Computed values

Cr₉W₂Mo₂ (R3m) / optB88-vdW (remark: doubtful: it includes the strain energy of another functional's geometry) / E_mix (ref. W₄Cr₉ and Mo₄Cr₉, both R-3m): 0.339 meV/atom